Formula & System & Theory & Remark & log10(k$_{f}$/s⁻¹) at 200 °C & log10(k$_{f}$/s⁻¹) at 300 °C & log10(k$_{f}$/s⁻¹) at 400 °C & log10 k$_{b}$ (s⁻¹ per site, unit coverages) at 300 °C \\
\hline
dissociation of adsorbed C$_{2}$H$_{5}$ into adsorbed CH$_{3}$CH and H on the N/Ti-terminated TiN(100) surface & - & harmonic transition-state theory on rev-vdW-DF2 & this method missed its lab check on barriers & -6.4 & -3.2 & -0.9 & 8.8 \\
the reaction Ru(hfac)2(CO)* → Ru(hfac)2* + CO* on Ru(0001) & hfac: hexafluoroacetylacetonate & harmonic transition-state theory on r2SCAN+rVV10//rev-vdW-DF2 & the same calculation in rev-vdW-DF2 missed its lab check on barriers; a much lower path may exist & -6.5 & -2.7 & -0.1 & -5.8 \\
reaction Al(acac)I* → AlI* + acac* on Al-terminated θ-CuAl2(001) & acac: acetylacetonate & harmonic transition-state theory on RPBE//rev-vdW-DF2 & the surface itself rearranges & 1.9 & 3.8 & 5.2 & 6.5 \\
the reaction CCC* → C2* + C* on Si-terminated ZrSi2(021) (axes c < a < b) & - & harmonic transition-state theory on RPBE//rev-vdW-DF2 & the surface itself rearranges & -2.0 & 0.7 & 2.6 & 0.5 \\